DFT results

- C2/m Ga2O3(100) on I4/mmm Ba2SnO4(001): r2SCAN+rVV10 work of separation (WoS) 0.82 J m⁻², shortest nearest-neighbor distance across the interface 1.97 Å, dipole-induced potential shift at the interface 2.48 eV
- interface between Ru(0001) and rhombohedral oxyfluoride-structured YOF(0001): r2SCAN+rVV10 (remark: this method failed a lab check: a work of adhesion's change between two substrates) interfacial cleavage energy 0.63 J m⁻², adhesion energy Wad (capped at twice the metal's surface energy) 0.63 J m⁻², Young–Dupré contact angle 144 degrees
- orthorhombic PtO2(100)/orthorhombic Ba2ZnAs2(010) junction: r2SCAN+rVV10 work of separation (WoS) 1.92 J m⁻², shortest nearest-neighbor distance across the interface 1.86 Å, dipole-induced potential shift at the interface 4.25 eV
- GaN(0001) contacted by Li: r2SCAN meta-GGA interfacial energy σ 0.24 J m⁻²
- C2/m As2Te3(201) on F-43m InP(110): r2SCAN+rVV10 with HSE06 band edges valence band offset (film relative to the substrate) 0.20 eV, conduction band offset (film relative to the substrate) -0.52 eV
- pyrochlore Gd2Ti2O7(100)/hexagonal CdSe(11-20) junction: r2SCAN+rVV10 work of separation (WoS) 0.64 J m⁻², shortest nearest-neighbor distance across the interface 2.22 Å, dipole-induced potential shift at the interface -0.40 eV
- interface between Mg(0001) and B-terminated rhombohedral MoB2-structured MoB2(0001): r2SCAN+rVV10 interfacial cleavage energy 2.46 J m⁻², adhesion energy Wad (capped at twice the metal's surface energy) 1.33 J m⁻², Young–Dupré contact angle 0 degrees, interface distance d_int 2.05 Å
- cubic KBr(110)/cubic GaP(110) heterojunction: r2SCAN+rVV10 with HSE06 band edges valence band offset (film relative to the substrate) -2.93 eV, conduction band offset (film relative to the substrate) 0.37 eV
- a-ZrO2 covered by Mo3Cu: r2SCAN meta-GGA (remark: a learned potential made the glass) vacuum work function of the electrode cleaved from the insulator 4.141 eV, ideal work of separation with unrelaxed surfaces 2.344 J m⁻²
- La(111) on W-ended WC(0001) (tungsten carbide structure): r2SCAN+rVV10 (remark: this method failed its lab check) interfacial cleavage energy 2.78 J m⁻², adhesion energy Wad (capped at twice the metal's surface energy) 1.70 J m⁻², Young–Dupré contact angle 0 degrees
- a-HfSiO4 covered by IrNi: r2SCAN meta-GGA (remark: a learned potential made the glass) vacuum work function of the electrode cleaved from the insulator 4.698 eV, ideal work of separation with unrelaxed surfaces 1.123 J m⁻²
- ZnO(10-10) contacted by Rh2Sn: r2SCAN meta-GGA interfacial energy σ 0.65 J m⁻²